First-principles data

In experiments on AlO4P (berlinite, P3121), the density is 2.56 g/cm³. According to DFT (r2SCAN), AlO<sub>4</sub>P (P2<sub>1</sub>/c, no. 14) has a ρ<sub>calc</sub> of 2.39 g/cc, an energy above the convex hull of competing phases of 27 meV per atom and a cohesive energy of 5.89 eV/atom. At the DFT (r2SCAN) level, FeSbZr (F-43m, no. 216) shows a ρ<sub>calc</sub> of 7.60 g/cc, an energy above the convex hull of competing phases of 117 meV per atom, a cohesive energy of 4.73 eV/atom and a D(E<sub>F</sub>) of 0.38 per eV per atom.